Computed values

1. Lu5Ge3O (space group P63/mcm), neutral O vacancy, 36-atom cell, from the pure elements: HSE06 hybrid DFT (remark: doubtful: it includes the strain energy of another functional's geometry) defect formation energy 5.75 eV
2. RuIr6Ga (space group P4/mmm): rev-vdW-DF2 DOS near E_F (about ±0.4 eV) 0.713 states/eV per atom
3. X2-scandium monosilicate, neutral interstitial Si (Siᵢ), supercell of 32 atoms: DFT (PBEsol) calculated maximum gap around the Fermi energy 1.634 eV, calculated occupied-unoccupied gap 1.399 eV
4. Ti₂NbGe (space group #11): r2SCAN meta-GGA V/N 16.3 A^3/atom